Simulation summary

Crystal; Space group; Case; Method; Result
Mo2Ta2S7Te; #156; -; HSE06+D3(BJ); mean density of states in a window of roughly ±0.4 eV centred on E_F 0.306 states/eV per atom
La2HfRh4Ge3; P-4m2; neutral Rh vacancy (site 2 of 3), 30-atom cell; vdW-DF2; mean density of states in a window of roughly ±0.4 eV centred on E_F 0.651 states/eV per atom
Ir2Ni8Zn intermetallic; #12; -; optB88-vdW; mean density of states in a window of roughly ±0.4 eV centred on E_F 1.508 states/eV per atom
manganese palladium tin antimonide (Mn2Pd4SnSb); #166; Cr at the Mn position (Cr(Mn)), 1 in 8; r²SCAN; "mean density of states in a window of roughly ±0.4 eV centred on E_F 0.398 states/eV per atom; spin polarization around the Fermi energy -2.52 %; net magnetic moment of the simulation cell (spin only) 35.13 μB; maximum local spin moment 4.322 μB"
Nb6WRh intermetallic; #200; neutral antisite Rh on the Nb sublattice (Rh(Nb)), 32-atom cell; HSE; mean density of states in a window of roughly ±0.4 eV centred on E_F 0.719 states/eV per atom
SrPt3 intermetallic; #166; neutral Pt vacancy (V(Pt)) (site 3 of 3), 36-atom cell; vdW-DF-cx; mean density of states in a window of roughly ±0.4 eV centred on E_F 0.603 states/eV per atom
yttrium copper telluride (Y2Cu2Te); #187; -; GGA-PBEsol; mean density of states in a window of roughly ±0.4 eV centred on E_F 0.621 states/eV per atom
Sr5Zn6; C2/m; -; N12; mean density of states in a window of roughly ±0.4 eV centred on E_F 0.817 states/eV per atom
titanium ruthenium phosphide (TiRuP); #157; Te at the P position (Te(P)) (next to 6 Ru and 3 Ti), 1 in 9; HSE; mean density of states in a window of roughly ±0.4 eV centred on E_F 0.357 states/eV per atom
SrY3In4 intermetallic; #123; neutral antisite Sr on the Y sublattice (Sr(Y)) (site 3 of 3), 32-atom cell; r²SCAN; mean density of states in a window of roughly ±0.4 eV centred on E_F 0.537 states/eV per atom
zirconium aluminum nitride (Zr5Al3N); #193; S at the N position (S(N)), 1 in 4; LDA; mean density of states in a window of roughly ±0.4 eV centred on E_F 0.750 states/eV per atom
LaCoAl intermetallic; #57; Rh at the Co position (Rh(Co)), 1 in 8; vdW-DF-C09; mean density of states in a window of roughly ±0.4 eV centred on E_F 0.775 states/eV per atom